{"compound": "ordered HgS0.5Se0.5", "space_group": "Amm2", "method": "rev-vdW-DF2", "formation energy [eV/atom]": 0.0}
{"compound": "vacancy-ordered double perovskite Cs2PtI6", "method": "r2SCAN meta-GGA", "lowest q = 0 optical phonon frequency ν_opt (minus sign if imaginary) [cm-1]": 25.37, "n_e − n_o": 0.000}
{"compound": "oldhamite (CaS)", "system": "biaxially strained by +1.5% in the (001) plane, cell otherwise fixed", "method": "GW (G₀W₀@LDA)", "calculated VBM–CBM gap [eV]": 4.3, "experiment": "unstrained CaS (cubic, Fm-3m): band gap 4.52 eV (single crystal, indirect, optical absorption)"}
{"compound": "Cu2 F4 Mn1", "space_group": "P4_122", "method": "PBE+U", "net magnetic moment μ [Bohr magnetons per atom]": 0.0}
{"compound": "CdSn3S4", "space_group": "P4mm", "method": "r2SCAN meta-GGA", "remark": "doubtful: it includes the strain energy of another functional's geometry", "formation energy [eV/atom]": -0.3}
{"compound": "B2 Fe1 Ni1", "space_group": "Pmn2_1", "system": "biaxially strained by -2.4% in the (001) plane", "method": "DFT (PBE)", "lattice parameter along the a axis [angstrom]": 2.999, "cell length b [angstrom]": 5.076, "c-axis lattice parameter [angstrom]": 4.052, "ρ_calc [g cm⁻³]": 7.332, "⟨d_NN⟩ [angstrom]": 1.952, "smallest first-neighbour distance of iron [angstrom]": 2.037}
{"compound": "ordered GaP0.5As0.5", "space_group": "Cm", "system": "biaxially strained by -3% in the (100) plane", "method": "DFT (PBEsol)", "effective mass of electrons [m₀]": 0.34}
{"compound": "HfMoCl6", "space_group": "P312", "system": "at 3 GPa", "method": "PBE+D3(BJ)", "lattice parameter along the a axis [angstrom]": 5.772, "c-axis lattice parameter [angstrom]": 5.733, "ρ_calc [g cm⁻³]": 4.890, "⟨d_NN⟩ [angstrom]": 2.440, "average of the 6 shortest interatomic distances from the Mo site [angstrom]": 2.438}